WMoO6 [Pmc21], +1% uniaxial strain along [010] by HSE => calculated E_gap 2.8 eV
W6Cr7 [R-3m], +1.5% biaxial strain in the (0001) plane by GGA-PBE (remark: doubtful: the average over energy may be far from the value at the Fermi level itself, and can even change the other way) => mean density of states in a window of roughly ±0.4 eV centred on EF 1.093 states/eV per atom
Al₈As₇Sb [Pm], biaxially strained by +2% in the (001) plane by HSE06@PBE => calculated direct band gap 1.877 eV
Cs2K3AgO2Te [P-4m2] by MACE-MPA-0 (machine-learned potential) => V/N 35 Å³ per atom